Simulation summary

monoclinic Ca<sub>2</sub>Al<sub>3</sub>GaTe<sub>8</sub> (C2, no. 5) by DFT-HSE06 -> calculated minimum direct energy gap 2.907 eV
Y2Ni4AlGe3 (P-4m2), +1.5% uniaxial strain along [100] by DFT-r2SCAN -> calculated energy gap 0.0 eV
orthorhombic Ca<sub>3</sub>NbN<sub>3</sub> (Cmcm, no. 63) by DFT-r2SCAN -> bulk modulus B<sub>0</sub> 87 GPa
Ti4Ir2Co (R-3m) by TM (remark: doubtful: it includes the strain energy of another functional's geometry) -> formation enthalpy -0.5 eV per atom
tetragonal AuCu<sub>2</sub>Al<sub>3</sub> (P4/mmm, no. 123) by OFR2 -> electronic density of states near the Fermi level (within about 0.2 eV) 0.240 states/eV per atom
orthorhombic MgPbSn<sub>2</sub>Te<sub>4</sub> (Imma, no. 74), Imma order with 46% unlike pairs by PET-OMAD-S (machine-learned potential) -> energy relative to the ordered P2/m structure 0.331 meV/atom
orthorhombic GaSb (Cmcm, no. 63) by DFT-PBEsol -> bulk modulus B<sub>0</sub> 59 GPa; vs experiment: GaSb (zincblende, F-43m): bulk modulus 56.3 GPa
CsCuTlBi (R3m) by MACE-MPA-0 (machine-learned potential) -> wavenumber of the lowest-lying optical phonon at the Brillouin zone centre (negative if imaginary) 43.26 cm⁻¹
Mo2IrPt5 (Amm2), -2% biaxial strain in the (001) plane by PET-OMat-S (machine-learned potential) -> mean atomic volume 15 Å³/atom
Mo6C5 (C2/m) by HISS+SOC -> electronic density of states near the Fermi level (within about 0.4 eV) 0.434 states/eV per atom
cubic LiCoC<sub>4</sub>O<sub>4</sub> (P-43m, no. 215), at 6 GPa by DFT-HSE06 -> calculated minimum direct energy gap 5.586 eV
tetragonal InAlPAs (I4<sub>1</sub>md, no. 109) by DFT (LDA) -> calculated energy gap 0.0 eV